DFT results

According to DD-r2SCAN, interstitial Ru (Ru_{i}) in 4H-SiC [P6_3mc, hexagonal] (total spin moment of 0 μB in the 0 charge state and 1 μB in the -1 charge state) (remark: one charge is never the lowest (negative U); such values missed their lab check) has a 0 K emission peak width (FWHM) for capture of a CBM electron by the 0 charge state of 0.34 eV and an emission linewidth at 0 K for hole capture by the -1 charge state of 0.27 eV.

According to DD-r2SCAN, La on Hf's site next to interstitial Cu in monoclinic HfO2 [P21/c] (net spin 0 μB at charge 0 and 1 μB at charge -1, in a metastable form at charge 0) (remark: one charge is never the lowest (negative U); the host also self-traps holes; such values missed their lab check) has an emission linewidth at 0 K for hole capture by the -1 charge state of 0.56 eV.